DFT results

## α-cristobalite SiO2(101) with 4.9 single silanols per nm², band of the O-H stretch of OH bonded to Si (one mode per cell) at the reacting site before the step O-SiMe3* + SiH2(NEt2)2 → O-SiH2(NEt2)* + SiMe3(NEt2) (earlier: SiMe3(NMe2) binds at O-H and loses NMe2 as HNMe2), 1.6 nm² cell
r2SCAN+rVV10 results
average bond length for the stretching mode: 0.963 Å
longitudinal interatomic force constant (Cartesian IFC) of the bond: 48.9 eV/Å²